monoclinic InGa7Nb8O32 (Cm), (20-1) face; r²SCAN; surface energy 0.70 J/m2
monoclinic Ti11O14 (C2/m), (10-1) face; r²SCAN; surface energy 1.11 J/m2
orthorhombic ZnAlSbTe (Pmm2), (012) face; r2SCAN+rVV10 (remark: may be polar); surface energy 0.68 J/m2
TlGe3SbTe5 (R3m), (10-17) surface; r2SCAN+rVV10; surface energy 0.38 J/m2
orthorhombic NbGaSi (Fdd2), (111) face; r²SCAN; surface energy 1.77 J/m2
orthorhombic Y2Co5B4 (Fmmm), (021) face; r²SCAN; surface energy 2.36 J/m2
Dy2Rh3Si5 (C2/c), (010) surface; r²SCAN; surface energy 1.62 J/m2
orthorhombic YCrO3 (Pnma), (001) face; r2SCAN+U; surface energy 1.82 J/m2